Calculated properties

1. tetragonal HfNbO₄ (I4₁md): DFT-PBE density 7.463 g/cm³, mean distance to the nearest neighbour 2.044 Å, lattice constant a 6.863 Å, lattice constant c 6.338 Å, mean distance from the Nb site to its 6 nearest neighbours 2.060 Å